HSE06 + Boltzmann transport with a constant relaxation time run on orthorhombic lanthanum copper germanide La₂CuGe₆ [Amm2, orthorhombic], relaxed using the r2SCAN functional, b the shortest axis and c the longest (remark: the same calculation in r2SCAN missed its lab check on Hall coefficients for a constant mean free path; so anisotropic that a polycrystal's value can lie far from the mean) finished: weak-field ordinary Hall coefficient at 295 K with the magnetic field along the a axis = 5.56 ×10⁻¹⁰ m³/C, low-field ordinary Hall constant at 295 K for a field applied along the b direction (positive if hole-like) = 11.5 ×10⁻¹⁰ m³/C, initial slope dρ_H/dB of the ordinary Hall resistivity at 295 K for B ∥ c (negative if electron-like) = 3.05 ×10⁻¹⁰ m³/C, 295 K ordinary Hall coeff. (low field, avg. over directions, − for electrons, + for holes) = 6.70 ×10⁻¹⁰ m³/C